First-principles data

Compound; System; Functional; Remark; Result
gas-phase reaction GaH2(NMe2) → GaH3 + MeN=CH2; -; ωB97M(2)//PBE0-D3(BJ); not checked against measurements; reaction enthalpy at 298 K 150.4 kJ/mol
NH3 on the bare InAs(110) surface; coverage 0.64 per nm², intact; RPBE-D3//r2SCAN+rVV10; the same calculation in r2SCAN+rVV10 missed its lab check; adsorption energy (negative if bound) -0.92 eV
α-cristobalite SiO2(101) with 4.9 single silanols per nm²; "band of the bend of OH bonded to Hf and Si (mixed with the bend of OH bonded to Si; motion of the slab's own bonds; 2 modes per cell) at the reacting site before the step Hf-O-H* + SiH3(NiPr2) → Hf-O-SiH3* + HNiPr2 (earlier: HfCl4 binds at O-H and loses Cl as HCl, then H2O replaces the grafted group's Cl with OH, releasing HCl (three times)), 1.6 nm² cell"; r2SCAN+rVV10; such values missed their lab check in r2SCAN+rVV10; "harmonic wavenumber of the band's lowest mode 996 cm-1; harmonic wavenumber of the band's highest mode 1015 cm-1; harmonic wavenumber (as seen by a field normal to the surface) 996 cm-1; harmonic wavenumber (as seen by a field parallel to the surface) 1005 cm-1"
the gas-phase dissociation SbMe2(NCO) → SbMe(NCO) + CH3; -; r2SCAN-D4//ωB97X-D3(BJ); not checked against measurements; bond dissociation energy at 0 K 2.31 eV